Computed values

crystal & space group & case & theory & remark & result \\
\hline
C–C scission step star-C4* → CCC* + C* on the Al-terminated (110) facet of Al3Ti & - & star-C4: three bare carbon atoms around a fourth & RPBE//rev-vdW-DF2 & not checked against measurements & reaction energy (each species adsorbed separately) -1.16 eV \\
reaction cyclo[CH(SiCl2)CHCHCHCH]* → (Cp)* + SiCl2* on Sc/Si-terminated ScSi(010) (axes c < a < b) & - & - & harmonic transition-state theory on r2SCAN+rVV10//rev-vdW-DF2 & the same calculation in rev-vdW-DF2 missed its lab check on barriers; the saddle is mainly another motion than the bond's breaking; further bonds break past the saddle & log10 of the backward rate constant in s⁻¹ (300 °C, per site at unit coverages) -1.9 \\
amorphous Si3N4 (NH2: 4.3 nm⁻², NH: 4.3 nm⁻²) & - & surface N atom (bonded to H and Si, and to C of the adsorbate; donating an H bond to N; 0.6 Å below the adsorbate-free surface's top heavy atom) beside reacted hexafluorobutadiene (split into C4F5 (on N) and F (on Si)), 0.86 nm⁻² coverage & r2SCAN on r2SCAN+rVV10 geometries & one small patch, and a learned potential made the glass; the surface is metastable, as it has a lower form; other products may be lower & Bader charge of N (ground state) -1.64 e; Bader charge of N (with the core hole, counting its charge) -1.44 e \\
gaseous NbCl5(PH3) & - & name: pentachloro(phosphine)niobium & ωB97M-V without VV10//ωB97X-D3(BJ) & - & dipole moment 3.53 D \\
S at the fcc Cu Σ17(410)[001] symmetric tilt grain boundary & - & 1 solute atom per 0.79 nm² & DFT-r2SCAN & not checked against measurements & free-surface segregation energy from a substitutional site in bulk Cu (negative if bound) (solute at its most stable site on either fracture surface) -2.81 eV \\
reaction Co(cyclo[CCHCHCHCH])(CO)2* → Co(CO)2* + cyclo[CCHCHCHCH]* on Co/Si-terminated CoSi(100) & - & - & harmonic transition-state theory on r2SCAN+rVV10//rev-vdW-DF2 & the same calculation in rev-vdW-DF2 missed its lab check on barriers; the energy of spin polarization is rev-vdW-DF2's; the barrier may be far too high, as the path may not begin at the reactant's lowest pose; only an estimate, as no saddle converged; the slab's lower magnetic state isn't used & log10 of the forward rate constant in s⁻¹ (200 °C) 2.4; log10 of the forward rate constant in s⁻¹ (300 °C) 4.5; log10 of the forward rate constant in s⁻¹ (400 °C) 5.9 \\
InAs (F-43m) with Se on 3.12% of the As sites (5.6×10²⁰ cm⁻³) & - & periodic array of neutral dopants, at the undoped r2SCAN+rVV10 lattice, no spin-orbit coupling & DFT-r2SCAN & not checked against measurements & dopant scattering potential for electrons (rms matrix element times cell volume, between states 0.90 Å⁻¹ apart and 1.27 eV from the band edge) 47 eV Å³ \\
amorphous In-Zn oxide (In:Zn = 2:1) & - & O atom (bonded to 3 In and 1 Zn; 3.26 Å from the defect) at an O vacancy (charge +2; the missing O was bonded to 3 In; nearest metals In at 2.2 Å, In at 2.4 Å, In at 2.6 Å, In at 3.2 Å and Zn at 3.3 Å) & DFT-r2SCAN & such values missed their lab check; a learned potential made the glass; the sign means little, as η is near 1 & quadrupole coupling C_Q of ¹⁷O -1.69 MHz; field-gradient asymmetry η 0.98 \\
rutile TiO2 supercell (12 formula units) containing 2 oxygen vacancies and 4 Al substituting for Ti & - & lowest arrangement found, stress-free, space group Pmma & DFT-PBEsol & not checked against measurements & calculated band gap 2.09 eV \\
bare W(110) & - & reaction Mo(CO)6 → Mo(CO)5* + CO* at a full inhibitor layer of thiophene (bound by thiophene → C4H4S*; 2.7 per nm²), 1.48 nm² cell, gas at 10 Pa & transition-state theory on optB88-vdW//r2SCAN+rVV10 & not checked against measurements; from a constrained structure, not a true saddle; other bonds change too; the top may be a constrained point on the way into the layer; with estimated vibrations & log10 of the net rate per site in s⁻¹, ignoring competing reactions (150 °C) -4.5; log10 of the net rate per site in s⁻¹, ignoring competing reactions (250 °C) -4.1; log10 of the net rate per site in s⁻¹, ignoring competing reactions (350 °C) -3.7 \\
cubic trinickel aluminide & Pm-3m & O_i center, most favorable position, O surrounded by 4 Ni and 2 Al atoms, supplied by H2O decomposition with H2 evolution & RPBE on rescaled r2SCAN geometries & not checked against measurements; run without spin, though r2SCAN would give the crystal moments & solution energy (without zero-point energy) 2.39 eV; solution energy (with zero-point energy from r2SCAN) 2.18 eV \\
solid Ru(C12H13)(C5H5) (C12H13 has SMILES C1=CC(CCc2ccc[cH-]2)=CC1) & - & ordered model of a disordered molecular solid, space group P21/c, 4 formula units in the primitive cell, assumed isostructural with the iron analog & r2SCAN+rVV10//rev-vdW-DF2 & the same calculation in rev-vdW-DF2 missed its lab check on differences between like compounds & static sublimation energy (no vibrations) 138.5 kJ/mol; sublimation enthalpy at 298 K (estimated as the static energy minus 2RT) 133.6 kJ/mol \\
wurtzite-type CoO(0001) surface with a bridging OH coverage of 5.7 nm⁻² (model of the native oxide of Co) & - & reaction O-H* + Ru(EtCp)2 → O-Ru(EtCp)* + EtCpH (Ru(EtCp)2 = bis(ethylcyclopentadienyl)ruthenium) at a full inhibitor layer of aniline (bound by aniline + OH* → C6H6N* + H2O; 3.6 per nm²), less one molecule per cell,, surface cell area 1.40 nm² & optB88-vdW//r2SCAN+rVV10 & not checked against measurements; the reference layer relaxed to a lower form; this method nearly closes the oxide's gap & transition-state energy (relative to the separated reactants) 1.88 eV; activation barrier (from the adsorbed state) 3.26 eV; shift of the transition-state energy by the inhibitor (inhibited less uninhibited surface, each at its best site) 1.26 eV; reaction energy (from the separated reactants to the adsorbed products) 0.40 eV; reaction energy (from the separated reactants to the separated products) 1.16 eV \\
the intermediate in the aqueous oxidation of the Si-Si bond of Si(OH)3-SiH3 (a cluster model of silicon) by H2O2 & - & no further explicit waters, etchant at 1 mol/L, multistep oxidation; at this point: adduct & ωB97M-V/SMD//B3LYP-D4 & - & Si-Si Wiberg bond order (bond to the leaving group) 0.83; intrinsic atomic orbital charge on the central Si 1.53 e; intrinsic atomic orbital charge on the leaving Si 0.28 e \\
the gas-phase ion-pair formation e⁻ + SiBr2I2 → SiBrI2⁺ + Br⁻ + e⁻ & - & - & r2SCAN-D4//ωB97X-D3(BJ) & not checked against measurements & thermochemical threshold energy at 0 K 7.62 eV \\
wurtzite aluminium nitride & - & Ce_Al center, N_defect = 1e20 cm^-3, charge state +1, free-carrier scattering omitted & HSE06 (partly with r2SCAN force constants) + T-matrix and Boltzmann transport & the same calculation in r2SCAN missed its lab check on dopants that give free carriers; the defect's scattering is probably a little low & mean phonon-defect scattering rate from the force-constant change alone (2 THz) 1.9 ns⁻¹; mean phonon-defect scattering rate from the force-constant change alone (3 THz) 14 ns⁻¹; mean phonon-defect scattering rate from the force-constant change alone (4 THz) 110 ns⁻¹; mean phonon-defect scattering rate from the force-constant change alone (6 THz) 180 ns⁻¹; mean phonon-defect scattering rate from the force-constant change alone (8 THz) 100 ns⁻¹; mean phonon-defect scattering rate from the force-constant change alone (12 THz) 45 ns⁻¹ \\